DFT results

compound  symmetry  functional  result
YScIrO<sub>6</sub>  P-31c, No. 163  r²SCAN  square root of the per-axis mean-square displacement (MSD) of Y at 298 K 0.073 Å; square root of the per-axis mean-square displacement (MSD) of Sc at 298 K 0.075 Å; square root of the per-axis mean-square displacement (MSD) of Ir at 298 K 0.058 Å; square root of the per-axis mean-square displacement (MSD) of O at 298 K 0.082 Å
YGaTeO<sub>6</sub>  P-31c, No. 163  r²SCAN  square root of the per-axis mean-square displacement (MSD) of Y at 298 K 0.068 Å; square root of the per-axis mean-square displacement (MSD) of Ga at 298 K 0.066 Å; square root of the per-axis mean-square displacement (MSD) of Te at 298 K 0.055 Å; square root of the per-axis mean-square displacement (MSD) of O at 298 K 0.076 Å
MgNiCoF<sub>6</sub>  P-31c, No. 163  r²SCAN+U  square root of the per-axis mean-square displacement (MSD) of Mg at 298 K 0.079 Å; square root of the per-axis mean-square displacement (MSD) of Ni at 298 K 0.071 Å; square root of the per-axis mean-square displacement (MSD) of Co at 298 K 0.079 Å; square root of the per-axis mean-square displacement (MSD) of F at 298 K 0.091 Å
ErCrO4  I41/a  r²SCAN+U  square root of the per-axis mean-square displacement (MSD) of Er at 298 K 0.066 Å; square root of the per-axis mean-square displacement (MSD) of Cr at 298 K 0.064 Å; square root of the per-axis mean-square displacement (MSD) of O at 298 K 0.082 Å
Sr<sub>2</sub>PtN<sub>2</sub>  I4/mmm, No. 139  r²SCAN  square root of the per-axis mean-square displacement (MSD) of Sr at 298 K 0.085 Å; square root of the per-axis mean-square displacement (MSD) of Pt at 298 K 0.080 Å; square root of the per-axis mean-square displacement (MSD) of N at 298 K 0.094 Å
CsNdZnTe<sub>3</sub>  Cmcm, No. 63  r²SCAN+rVV10  square root of the per-axis mean-square displacement (MSD) of Cs at 298 K 0.165 Å; square root of the per-axis mean-square displacement (MSD) of Nd at 298 K 0.121 Å; square root of the per-axis mean-square displacement (MSD) of Zn at 298 K 0.138 Å; square root of the per-axis mean-square displacement (MSD) of Te at 298 K 0.121 Å
Sr<sub>2</sub>Ca<sub>3</sub>As<sub>4</sub>  P2<sub>1</sub>/c, No. 14  r²SCAN+rVV10  square root of the per-axis mean-square displacement (MSD) of Sr at 298 K 0.104 Å; square root of the per-axis mean-square displacement (MSD) of Ca at 298 K 0.102 Å; square root of the per-axis mean-square displacement (MSD) of As at 298 K 0.097 Å
spinel Ge<sub>3</sub>N<sub>4</sub>  -  r²SCAN  square root of the per-axis mean-square displacement (MSD) of Ge at 298 K 0.050 Å; square root of the per-axis mean-square displacement (MSD) of N at 298 K 0.056 Å
SrLaNiO<sub>4</sub>  Cmcm, No. 63  r²SCAN+U  square root of the per-axis mean-square displacement (MSD) of Sr at 298 K 0.071 Å; square root of the per-axis mean-square displacement (MSD) of La at 298 K 0.070 Å; square root of the per-axis mean-square displacement (MSD) of Ni at 298 K 0.056 Å; square root of the per-axis mean-square displacement (MSD) of O at 298 K 0.091 Å
Ba3SrSi2  Pmc21  r²SCAN  square root of the per-axis mean-square displacement (MSD) of Ba at 298 K 0.139 Å; square root of the per-axis mean-square displacement (MSD) of Sr at 298 K 0.158 Å; square root of the per-axis mean-square displacement (MSD) of Si at 298 K 0.137 Å
Mg<sub>2</sub>NiO<sub>3</sub>  Immm, No. 71  r²SCAN+U  square root of the per-axis mean-square displacement (MSD) of Mg at 298 K 0.063 Å; square root of the per-axis mean-square displacement (MSD) of Ni at 298 K 0.058 Å; square root of the per-axis mean-square displacement (MSD) of O at 298 K 0.063 Å
sulvanite Cu<sub>3</sub>NbSe<sub>4</sub>  P-43m, No. 215  r²SCAN  square root of the per-axis mean-square displacement (MSD) of Cu at 298 K 0.119 Å; square root of the per-axis mean-square displacement (MSD) of Nb at 298 K 0.080 Å; square root of the per-axis mean-square displacement (MSD) of Se at 298 K 0.100 Å